First-principles data

When an isolated pair of neutral Hf and Tl atoms (lowest electronic state found) is calculated with scalar-relativistic r2SCAN, the HOMO eigenvalue at an interatomic distance of 1 Å is -4.07 eV, the HOMO eigenvalue at an interatomic distance of 1.1 Å is -4.34 eV, the HOMO eigenvalue at an interatomic distance of 1.2 Å is -4.56 eV, the HOMO eigenvalue at an interatomic distance of 1.3 Å is -4.27 eV, the HOMO eigenvalue at an interatomic distance of 1.4 Å is -3.94 eV and the HOMO eigenvalue at an interatomic distance of 1.5 Å is -3.62 eV.